Crystal  Space group  Case  Method  Result
Bi2MoO8Ti  C2  V_{Bi}^0 defect (site 2 of 2), simulation box of 24 atoms  DFT (PBE)  average displacement of first-nearest-neighbor atoms away from the defect site 0.265 Å; displacement d_max of the most displaced host atom 0.665 Å
Co2Fe  P-6m2  (11-20) facet, d_slab = 6.1 Å  EAM (force field)  γ_surf 2.11 J m-2
α-quartz GeO2  P3_121  (0001) facet, d_slab = 5.8 Å  DFT-LDA  electron affinity χ 6.33 eV
Lu2O3  P-3m1  (0001) facet, d_slab = 16.9 Å  r2SCAN meta-GGA  ionization potential (IP) 6.96 eV